tetragonal AlPS4 in I-4, No. 82 by PBEsol => electron effective mass 0.71 electron masses
triclinic TaV3O10 in P1, No. 1 by BEEF-vdW (remark: doubtful) => electron effective mass 2.90 electron masses
cubic MgZnY4O8 in F-43m, No. 216 by HSE06 => electron effective mass 0.42 electron masses
tetragonal MgBePb2As4 in I-4, No. 82 by HSE06 => electron effective mass 0.04 electron masses
orthorhombic Ag2ZnGeS2Se2 in Fmm2, No. 42 by MVS => electron effective mass 0.20 electron masses
CsCl3 in R-3m by LDA => electron effective mass 1.39 electron masses
cubic MgZrRhAl in F-43m, No. 216 by TASK => electron effective mass 0.90 electron masses
K2CaBr4 in C2/m by r²SCAN+D4 (remark: doubtful) => electron effective mass 0.39 electron masses
hexagonal KBeSb in P63/mmc, No. 194 by rVV10 => electron effective mass 0.49 electron masses
cubic Pb6SiO8 in F-43m, No. 216 by PBEsol => electron effective mass 0.44 electron masses
monoclinic TiS2Br2 in C2/m, No. 12 by rVV10 (remark: doubtful) => electron effective mass 1.89 electron masses
tetragonal KLiHgS2 in I-4m2, No. 119 by LDA => electron effective mass 0.17 electron masses
orthorhombic Na2Cu2SSe in Amm2, No. 38 by TASK => electron effective mass 0.39 electron masses
tetragonal Rb2ZnCl4 in I4/mmm, No. 139 by r2SCAN => electron effective mass 0.53 electron masses
monoclinic ScIn2AlO6 in C2/m, No. 12 by r2SCAN => electron effective mass 0.33 electron masses
CdPb3Se3Te in R3m by PBEsol => electron effective mass 0.22 electron masses
HfAuIn in F-43m by TM (remark: doubtful: the gap is so narrow that the bands may be inverted) => electron effective mass 0.27 electron masses
CsRb2As in Fm-3m by r2SCAN => electron effective mass 0.17 electron masses
monoclinic AgCuGa2S2Te2 in C2, No. 5 by r2SCAN => electron effective mass 0.12 electron masses
monoclinic CsBeBrCl2 in Cc, No. 9 by PBEsol+D3(BJ) => electron effective mass 0.40 electron masses
triclinic SbAs3N4O4 in P1, No. 1 by HSE06 => electron effective mass 0.52 electron masses
MgMoO4 in Cmcm by TASK (remark: doubtful) => electron effective mass 3.41 electron masses
monoclinic ZnCd3SSeTe2 in Cm, No. 8 by r2SCAN => electron effective mass 0.11 electron masses
rhombohedral In3AlAsSb3 in R3m, No. 160 by TASK (remark: doubtful: the gap is so narrow that the bands may be inverted) => electron effective mass 0.04 electron masses
orthorhombic Cd2Zn3S3Se2 in Imm2, No. 44 by r2SCAN => electron effective mass 0.15 electron masses
orthorhombic Sn2HfSiO8 in Cmmm, No. 65 by PBEsol => electron effective mass 0.29 electron masses
tetragonal CaSc2Se4 in I422, No. 97 by LDA => electron effective mass 0.98 electron masses
tetragonal Cu2AlGaTe4 in I-4, No. 82 by r²SCAN-L (remark: doubtful) => electron effective mass 0.24 electron masses
NaLaTi2O6 in R3 by HSE06 => electron effective mass 0.88 electron masses
CsNaH4N2 in Pm by PBEsol => electron effective mass 0.44 electron masses
BaSr2CaS4 in P2/m by SG4 (remark: doubtful) => electron effective mass 0.42 electron masses
cubic perovskite CsHgF3, -1.2% biaxial strain in the (111) plane by PBEsol => electron effective mass 0.32 electron masses